Computed values

ZnO (space group F-43m), +2.4% uniaxial strain along [001], other dimensions held by Tersoff (force field) → energy relative to the unstrained structure 4.248 meV per atom, σ$_{uniaxial}$ (tensile > 0) 4.844 GPa
lithium thioantimonate (Li$_{3}$SbS$_{4}$) (space group P-43m, cubic), (001)-plane biaxial strain: +1% by r²SCAN+SOC → energy relative to the unstrained structure 0.536 meV per atom, half-trace of the in-plane stress tensor (compression negative) 0.391 GPa